Simulation summary

| crystal | case | functional | remark | log10 of the rate constant of the reaction from the adsorbed state in s⁻¹ (250 °C) |
|---|---|---|---|---|
| methylated amorphous SiO2 with 2.8 Si-CH3/nm² and 1.4 OH/nm² (model of SiOCH) | reaction C-H* + RuO4 → C-(RuO4·H)* at a full inhibitor layer of butylphosphonic acid (bound by BuPO3H2 + OH* → PC4H10O3* + H2O; 0.7 per nm²), surface cell area 1.45 nm², p = 10 Pa | transition-state theory on HSE06-D3(BJ)//r2SCAN+rVV10 | not checked against measurements; one patch of a glass that a learned potential made; the slab may have a lower form; with estimated vibrations | 1.1 |
| amorphous Al2O3 with 7.2 OH/nm² | reaction O-H* + AlMe2(OiPr) → O-AlMe(OiPr)* + CH4 (AlMe2(OiPr) = isopropoxodimethylaluminium) at a full inhibitor layer of acetylacetone (enol) (bound by Hacac + OH* → C5H7O2* + H2O; 3.6 per nm²), less one molecule per cell,, surface cell area 1.11 nm², p = 10 Pa | transition-state theory on optB88-vdW//r2SCAN+rVV10 | not checked against measurements; one patch of a glass that a learned potential made; the slab has a lower form; with estimated vibrations | 5.0 |